Calculated properties

Formula & Space group & System & Functional & ρλ product along [001] [10⁻¹⁶ Ω m²] \\
\hline
BaZnGaSi2 & I-4m2 & - & r²SCAN & 68.46 \\
Ag3IrAu2 & P4/mmm & - & r²SCAN & 24.18 \\
Ag4Si & I-42m & - & r²SCAN & 36.91 \\
Hf2TaN2 & R-3m & - & PBEsol & 7.661 \\
WNi2Al3 & P4/mmm & - & r²SCAN & 14.49 \\
La2PtSe & R-3m & - & r²SCAN & 83.34 \\
Sr2RhAuN & P4/mmm & - & r²SCAN & 7.696 \\
Ti2Al & P63/mmc & - & r²SCAN & 9.819 \\
Ru2SiGe3 & P3m1 & - & r²SCAN & 25.66 \\
ScZr2N3 & P-3m1 & - & r²SCAN & 14.27 \\
TiHfC2 & R-3m & with the lattice vectors of TiVC2 & PBEsol & 20.94 \\
Nb2Ag & P4/nmm & - & PBEsol & 11.72 \\
LaCd5 & P6/mmm & with the lattice vectors of LaAg5 & r²SCAN & 15.22 \\
La3Ga & I4/mmm & - & PBEsol & 11.98 \\
silver indium sulfide & P3m1 & with the lattice vectors of AgInSe2 & PBEsol & 354.0 \\
CuGaSn & P4/nmm & - & PBEsol & 11.72 \\